* CH3C(CH)C(CH2)CH2* → CH3C(C)C(CH2)CH2* + H* on Ru(10-15): optB88-vdW//rev-vdW-DF2 (remark: not checked against measurements) reaction energy at infinite separation of the adsorbed species -0.61 eV
* H-passivated Si(001)-(2×1) with −3.0% biaxial in-plane strain, neutral C atom on Si's site, 2.22 nm² surface cell: rev-vdW-DF2//r2SCAN+rVV10 (remark: r2SCAN+rVV10 missed its lab check) E(top layer) − E(layer 9) -0.67 eV, ΔE_seg (L9 → L2), <0 favourable -0.52 eV, layer-9-to-layer-3 segregation energy, inter-row position, negative values favour segregation 0.28 eV, E_seg(9→3), site below a dimer row, negative = favourable -0.52 eV, E_seg, 9th → 4th layer, between dimer rows (negative if favorable) 0.21 eV, layer-9-to-layer-4 segregation energy, beneath-dimer-row position, negative values favour segregation -0.39 eV
* an adlayer of CO on Ru/Si-terminated CsCl-type RuSi(110), 0.97 nm² cell: rev-vdW-DF2 surface work function at 8.2 adsorbates/nm² 5.71 eV, average Bader charge per adsorbate at a coverage of 8.2 nm⁻² -0.19 e, surface work function at 9.3 adsorbates/nm² 5.62 eV, average Bader charge per adsorbate at a coverage of 9.3 nm⁻² -0.22 e, surface work function at 10.3 adsorbates/nm² 5.59 eV, average Bader charge per adsorbate at a coverage of 10.3 nm⁻² -0.25 e
* the reaction Mo(CH2CHCH2)* + O* → Mo* + CH2CH(CH2)O* on Mo(110): RPBE//rev-vdW-DF2 (remark: this method puts whole depositions too far uphill) reaction energy at infinite separation of the adsorbed species 1.75 eV
* gaseous Ru(NMe2)2, name: bis(dimethylamido)ruthenium: ωB97M-V//ωB97X-D3(BJ) (remark: a ground state's spin is unsure) Ru(5s) character of the attached electron's orbital at the anion's equilibrium geometry 52 %, Ru(4d) character of the attached electron's orbital at the anion's equilibrium geometry 42 %, RMS radius of the excess-electron orbital in the relaxed anion 1.9 Å
* aluminium nitride (P63mc), periodically ordered alloy containing 1 B_Al per 4 Al lattice sites, wurtzite phase, neutral Al3BN4 cell with P3m1 symmetry, B ordered in complete (0001) layers, under uniaxial tensile stress along [0001]: PBEsol true stress σ at a tensile strain of 15% 49.9 GPa, true stress σ at a tensile strain of 16% 49.9 GPa, true stress σ at a tensile strain of 17.5% 49.6 GPa, true stress σ at a tensile strain of 20% 45.4 GPa
* InGaZnO4 in the amorphous phase, O atom (of a hydroxyl; neighbours Ga at 1.88 Å (which has 4 O), Zn at 2.28 Å (5 O), In at 2.31 Å (3 O); H at 1.021 Å; 1.02 Å from the defect) at interstitial H (charge -1; as a hydroxyl; nearest metals Ga at 2.3 Å, Ga at 2.5 Å, Zn at 2.8 Å, In at 2.9 Å and In at 3.0 Å): r²SCAN (remark: not checked against measurements; a learned potential made the glass; it may ionize in a larger cell; metals trap two of the electrons, and in HSE06 such forms are almost never as stable as charge +1; includes a lasting rearrangement of the glass; without the cell's charged background, about 0.2 eV higher per unit of positive charge; with the core hole its sign may differ) initial-state ΔBE(O 1s) vs. the O mean in the defect-free film 0.76 eV, O 1s binding energy shift without final-state effects, relative to the same atom in the absence of the defect 0.43 eV
* amorphous Si3N4 with 4.3 NH2 and 4.3 NH per nm², reaction C5H7O2* + H* → Hacac at a full inhibitor layer of acetylacetone (enol) (bound by Hacac + NH2* → C5H7O2* + NH3; 3.4 per nm²), 1.16 nm² cell: optB88-vdW//r2SCAN+rVV10 (remark: r2SCAN+rVV10 missed its lab check on layers' densities and losses; a higher saddle may lie on the way; from a constrained structure, not a true saddle; its edge-sharing tetrahedra may be unusually reactive; one patch of a glass that a learned potential made; the slab has a lower form) energy barrier to reaction 3.76 eV
* gas-phase reaction SiBr4 + H2S → SiBr3(SH) + HBr: ωB97M(2)//PBE0-D3(BJ) (remark: not checked against measurements; the barrier from the reactants' complex may be much higher) Δ‡H (one step, 298 K, from separated reactants) 153.2 kJ/mol
* loss of one H atom from adsorbed CHNH to the N/Ti-terminated TiN(100) surface, leaving HCN* and H*: optB88-vdW//rev-vdW-DF2 (remark: the same calculation in rev-vdW-DF2 missed its lab check) activation energy from the adsorbed reactant 1.61 eV
* otherwise H-covered Si(001)-2×1, band of the twist of SiH2 bonded to Cl and Ge (one mode per cell) at the reacting site after the step SiH2Cl2(g) → SiH2Cl* + Cl* (at neighbouring atoms of two dimers in one row (bare Ge and bare Ge)), 2.4 nm² cell: PBEsol (remark: the product may have lower forms) harmonic vibrational frequency 664 cm⁻¹
* intermediate in the aqueous cleavage of the Si-N bond of Si(NHSiH3)2(NH2)-NH2 (a cluster model of silicon nitride) by H3PO4, 3 further explicit waters, etchant at 1 mol/L, associative path; at this point: adduct: B3LYP-D4/C-PCM interatomic distance r(Si-N) for the bond to the departing group 1.986 Å, Si–O bond distance (new bond) 1.670 Å, angle between the newly bound group and the leaving group at the reaction center 85 deg
* asymmetric 33.6° grain boundary (-2 -13 5)/(-3 -3 2) (Σ33) in fcc Au: r²SCAN area-normalised excess volume 0.42 Å, d_min(Au-Au) 2.68 Å
* the aqueous cleavage of the Si-N bond of Si(NHSiH3)2(NH2)-NH2 (a cluster model of silicon nitride) by HF with H3O⁺, 3 further explicit waters, etchant at 1 mol/L, its parts already together, an alternative to the lowest path found, associative path: PBE0-D3(BJ)/SMD//B3LYP-D4 (remark: this method missed its lab check; ωB97M-V's Si-N barriers are far below those from measured etch rates) overall free-energy barrier ΔG‡ (25 °C, largest climb from the reactants or any earlier minimum) 48.2 kJ/mol
* surface reaction BCl(ads) → B(ads) + Cl(ads) on Ni(111): harmonic transition-state theory on r2SCAN+rVV10//rev-vdW-DF2 (remark: the same calculation in rev-vdW-DF2 missed its lab check on barriers) log10(k_1/s⁻¹), forward step, T = 200 °C 0.9, log10(k_1/s⁻¹), forward step, T = 300 °C 2.9, log10(k_1/s⁻¹), forward step, T = 400 °C 4.3, log10 of the reverse rate coefficient in s⁻¹ per surface site at 300 °C, for unit coverages of the reacting species 5.3
* loss of one H atom from adsorbed CH3CH2CH3 to the Ni/Si-terminated NiSi(111) surface, leaving CH3CHCH3* and H*: harmonic transition-state theory on optB88-vdW//rev-vdW-DF2 (remark: the same calculation in rev-vdW-DF2 missed its lab check on barriers) log10(k_1/s⁻¹), forward step, T = 200 °C 0.1, log10(k_1/s⁻¹), forward step, T = 300 °C 2.2, log10(k_1/s⁻¹), forward step, T = 400 °C 3.6, log10 of the reverse rate coefficient in s⁻¹ per surface site at 300 °C, for unit coverages of the reacting species -4.5, log10 of the probability of reaction per surface impingement from the gas at 300 °C -9.4
* amorphous SiO2, one Kr atom, at one cell's lowest site, centred 3.54 Å from the nearest atom of the undisturbed glass, closest contact Kr to O 3.55 Å, at rest: r2SCAN+rVV10 (remark: a learned potential made the glass) guest harm. vib. freq. (highest, glass fixed) 40 cm⁻¹, 2nd highest harmonic frequency of the guest (host atoms fixed) 30 cm⁻¹, 3rd highest harmonic frequency from the guest-only partial Hessian 20 cm⁻¹
* a-InGaZnO (In:Ga:Zn = 5:1:6), O atom (bonded to 3 In and 1 Zn; 3.50 Å from the defect) at interstitial H (charge +1; as a hydroxyl; nearest metals In at 2.5 Å, In at 2.7 Å, In at 2.7 Å, Zn at 2.8 Å and Zn at 3.0 Å): LAK on r2SCAN geometries (remark: such values missed their lab check; a learned potential made the glass) ¹⁷O QCC (C_Q) 2.11 MHz
* free-standing (100) slab of polar orthorhombic (Pca21) Hf0.5Zr0.5O2 with 6 cation layers, peroxo species formed by adding 1 O to each surface of a 26 Å² cell, c-axis polarization, Hf and Zr occupying alternate cation planes: r2SCAN+rVV10 (remark: not checked against measurements) average bond length of 2-fold coordinated O at the negative polar surface 2.01 Å, mean Bader charge q_B of oxygen with 2 cation neighbours at the negatively polarised face -1.24 e, average bond length of 3-fold coordinated O at the negative polar surface 2.09 Å, mean Bader charge q_B of oxygen with 3 cation neighbours at the negatively polarised face -1.30 e, average bond length of 4-fold coordinated O at the negative polar surface 2.22 Å, mean Bader charge q_B of oxygen with 4 cation neighbours at the negatively polarised face -1.34 e
* interstitial N at the Σ3 (111)[1-10] symmetric tilt grain boundary in CsCl-type NiAl, solute concentration per unit boundary area: 3.52 nm⁻²: r²SCAN d_min(N-Ni) 1.90 Å, d_min(N-Al) 2.01 Å, Bader partial charge on the N solute -2.21 e, increase in normal expansion over the pure, solute-free grain boundary 0.06 Å
* Si_Al at the 180° domain wall parallel to (10-10) in hexagonal wurtzite AlN, zigzag IDB* under +2% biaxial strain normal to the polar axis, one defect in charge state +1 per 93 Å² of boundary: PBEsol on r2SCAN+rVV10 geometries (remark: not checked against measurements; uncorrected for its images' field, which can attract the wall) trapping energy of the defect at the domain wall, positive if attractive 0.075 eV, magnitude of the defect energy difference between the two domains 0.000 eV
* bare TiN(100) versus amorphous SiO2 with 4.1 OH per nm², initial uptake of dicarbonyl(methylcyclopentadienyl)(nitrosyl)molybdenum after the inhibitor butanethiol (100 Pa; a full layer wherever it stays), precursor at 10 Pa: transition-state theory on optB88-vdW//r2SCAN+rVV10 (no better than guessing on published processes) (remark: r2SCAN+rVV10 missed its lab check on sticking probabilities; first steps on ideal surfaces, not a film's selectivity; one patch of a glass that a learned potential made; the limits are for a further step that takes 1 s or no time; the slab has a lower form; this approach missed its lab check on selectivity; uptake on TiN(100) may be too low) lower-bound log₁₀ uptake-rate ratio, TiN(100)/SiO2, at 150 °C -53.6, upper limit of the base-10 logarithm of the uptake rate on TiN(100) relative to SiO2 at 150 °C -42.5
* gas-phase reaction InHI2 → InI2 + H: PBE0-D3(BJ) reactant In-H distance to the leaving group 1.706 Å, total Wiberg-Mayer bond order to the dissociating ligand 0.88, relaxed bond stiffness (inverse compliance) of the bond being cleaved 202 N/m, Q_Bader(L), L = leaving ligand, reactant geometry -0.28 e, electronic dissociation energy to unrelaxed fragments 268 kJ/mol
* CF3CHO adsorbed on the Ir (211) facet: RPBE//rev-vdW-DF2 (remark: the same calculation in rev-vdW-DF2 missed its lab check) E_ads (negative if bound) -1.03 eV, formation energy relative to H2O(g), CH4(g), HF(g) and H2(g) 4.29 eV
* gas-phase reaction Cu(acac)(C2H4) → Cu(acac) + C2H4, acac: acetylacetonato: a collision-limit estimate on PBE0-D3(BJ) (remark: not checked against measurements) upper-limit estimate of log10(k_∞ / s⁻¹) at T = 200 °C 0.5, upper-limit estimate of log10(k_∞ / s⁻¹) at T = 300 °C 3.6, upper-limit estimate of log10(k_∞ / s⁻¹) at T = 400 °C 5.8
* a-InGaZnO (In:Ga:Zn = 1:2:1), Zn atom (bonded to 5 O; 2.67 Å from the defect) at interstitial H (charge +1; as a hydroxyl; nearest metals Ga at 2.4 Å, Zn at 2.7 Å, In at 2.7 Å, Ga at 2.8 Å and In at 3.0 Å): r²SCAN (remark: not checked against measurements; a learned potential made the glass; without the cell's charged background, about 0.2 eV higher per unit of positive charge; with the core hole its sign may differ) initial-state ΔBE(Zn 1s) vs. the Zn mean in the defect-free film -0.18 eV, Zn 1s binding energy shift without final-state effects, relative to the same atom in the absence of the defect 0.38 eV
* zinc-blende aluminium arsenide (F-43m), bismuth at the aluminum position: DD-RSH-CAM (remark: spin-orbit coupling matters here, and is left out) trap level E_t − E_v (2+/+) 0.67 eV, trap depth E_c − E_t (2+/+) 1.57 eV, trap level E_t − E_v (+/0) 1.19 eV, trap depth E_c − E_t (+/0) 1.05 eV
* gaseous ReI5, name: rhenium pentaiodide: ωB97X-D3(BJ) Hirshfeld charge q(Re) 0.17 e, minimum Hirshfeld charge on a single I atom -0.12 e, most positive stockholder (Hirshfeld) charge of any I atom 0.02 e, Hirshfeld spin density on Re 1.50, min. Hirshfeld spin on one I atom 0.02, maximum Hirshfeld spin population on a single I atom 0.22
* corundum (aluminum(III) oxide), ruthenium interstitial, spin magnetic moments of 1 and 0 μB in charge states -1 and -2, respectively: HSE06 (remark: one charge is never the lowest (negative U); such values missed their lab check) 0 K emission peak width (FWHM) for capture of a VBM hole by the -2 charge state 0.62 eV
* a-InGaZnO (In:Ga:Zn = 1:1:2), O atom (of a hydroxyl; neighbours In at 2.17 Å (which has 5 O), Zn at 2.26 Å (6 O), In at 2.27 Å (5 O); H at 0.971 Å; 0.97 Å from the defect) at interstitial H (charge +1; as a hydroxyl; nearest metals In at 2.5 Å, In at 2.6 Å, Zn at 2.7 Å, In at 2.8 Å and Zn at 2.8 Å): LAK on r2SCAN geometries (remark: such values missed their lab check; a learned potential made the glass) ¹⁷O QCC (C_Q) -6.79 MHz, asymmetry parameter of the nuclear quadrupole interaction 0.19
* bare tungsten(110), reaction [C2H3O2]* + MoF6 → F* + [C2H3O2]MoF5* at a full inhibitor layer of acetic acid (bound by AcOH → C2H3O2* + ½ H2; 7.4 per nm²), less one molecule per cell,, 1.48 nm² supercell: optB88-vdW//r2SCAN+rVV10 (remark: not checked against measurements; from a constrained structure, not a true saddle; its electronic state is in doubt) E_TS relative to the separated reactants 1.26 eV
* wurtzite Al0.75Sc0.25N with Ca on 4.17% of the cation sites and Si on 4.17% of the cation sites, stress-free, one quasi-random Al32Sc12Si2Ca2N48 cell: PBEsol (remark: not checked against measurements) unit-cell dimension a 3.245 Å, lattice constant c 5.009 Å